Computed values

According to r2SCAN+D4, a (110)-oriented surface of Rb₂CdZn₂O₄ (space group C2/m) (9.8 Å slab) has an electron affinity (EA) of 2.06 eV.
At the DFT-HSE06 level, a (001)-oriented surface of Pb₃Sn₂Se₅ (space group Immm) (10.7 Å slab) shows an electron affinity (EA) of 4.61 eV.
At the DFT-r2SCAN level, a (100)-oriented surface of KCO₂H (space group Cmcm) (8.8 Å slab) shows an electron affinity (EA) of 2.29 eV.
At the DFT-PBEsol level, a (001)-oriented surface of Lu₂Te₃ (space group Fddd) (18.9 Å slab) shows an electron affinity (EA) of 4.29 eV.
At the DFT-PBEsol level, a (001)-oriented surface of K₂TlBr₃ (space group Immm) (13.9 Å slab) shows an electron affinity (EA) of 1.44 eV.
At the rev-vdW-DF2 level, an isolated sheet of WTe₂ (space group P6̄m2) (3-layer stack) shows an electron affinity (EA) of 3.77 eV.
According to HSE06+D3, an isolated sheet of ordered HfS₁.₅Se₀.₅ (space group Pm) (4-layer stack) (remark: doubtful) has an electron affinity (EA) of 5.06 eV.
According to HSE03, a (110)-oriented surface of SrYAgSSe₂ (space group Cmcm) (3.9 Å slab) has an electron affinity (EA) of 3.26 eV.
At the DFT-HSE06 level, a (010)-oriented surface of Pb₃SnSSe₃ (space group Cm) (8.5 Å slab) shows an electron affinity (EA) of 3.23 eV.
At the sX-LDA level, a (112̄0)-oriented surface of PbCd₂STe₂ (space group P3m1) (9.3 Å slab) shows an electron affinity (EA) of 3.44 eV.
According to DFT (LDA), a (101)-oriented surface of Ag₂TeI₄ (space group I4/m) (11.0 Å slab) has an electron affinity (EA) of 4.18 eV.
At the DFT-r2SCAN level, the (010) surface of In3Ga2As4Sb (space group Cm) (4.2 Å film) shows an electron affinity (EA) of 3.54 eV.